First-principles data

Within r2SCAN+rVV10, LaZrRh (001) in #139 is found to have an E_surf of 0.96 J/m^2.
SrIn3 (0001) in #194 was studied in PBEsol, where its E_surf equals 0.66 J/m^2.
YZnSn (10-12) in #194 was studied in r2SCAN, where its E_surf equals 1.26 J/m^2.
Hg2ZnSe3 (22-1) in #9 was studied in r2SCAN+rVV10, where its E_surf equals 0.43 J/m^2.
Within r2SCAN, Ba2ReN3 (010) in #64 is found to have an E_surf of 0.42 J/m^2.
Within r2SCAN, Zr4TaAl3 (411) in #140 is found to have an E_surf of 1.95 J/m^2.
RbAgSe4 (014) in #19 was studied in r2SCAN+rVV10, where its E_surf equals 0.31 J/m^2.
Within r2SCAN, A15 Cr3Si (221) is found to have an E_surf of 2.49 J/m^2.
HfB12 (210) in #225 was studied in r2SCAN+rVV10, where its E_surf equals 3.12 J/m^2.
Within r2SCAN, the (110) surface of MgSnP2 in I-42d is found to have an E_surf of 0.80 J/m^2.
Within r2SCAN+rVV10, the (101) surface of Ga4SnSb2S in I-42m is found to have an E_surf of 0.69 J/m^2.
A (010) slab of ruarsite (RuAsS) was studied in r2SCAN+rVV10, where its E_surf equals 1.57 J/m^2.
The (211) surface of TaS4 in P4/mcc was studied in r2SCAN, where its E_surf equals 0.16 J/m^2.
Cs2AgTaS4 (011) in #70 was studied in r2SCAN, where its E_surf equals 0.13 J/m^2.
Sb5Se5S2 (-221) in #1 was studied in r2SCAN (remark: perhaps lowered by a distortion), where its E_surf equals 0.13 J/m^2.
Within r2SCAN, Ba2InNbO6 (211) in #225 is found to have an E_surf of 1.31 J/m^2.
YPdCu (110) in #51 was studied in r2SCAN, where its E_surf equals 1.17 J/m^2.
Ag16BiIn15Se16S16 (201) in #5 was studied in r2SCAN, where its E_surf equals 0.38 J/m^2.
Within r2SCAN, AgZn3InS5 (010) in #1 is found to have an E_surf of 0.38 J/m^2.
The (102) surface of HgZn3Te4 in I-42m was studied in r2SCAN, where its E_surf equals 0.27 J/m^2.
Within r2SCAN+U+rVV10, CuCdF4 (110) in #140 is found to have an E_surf of 0.87 J/m^2.
delta-Ga2O3 (111) was studied in r2SCAN, where its E_surf equals 0.96 J/m^2.
Within PBEsol, LiPdAl2 (221) in #225 is found to have an E_surf of 1.33 J/m^2.
Within r2SCAN, ordered Hf1.5Zr0.5C (0001) in #166 is found to have an E_surf of 1.79 J/m^2.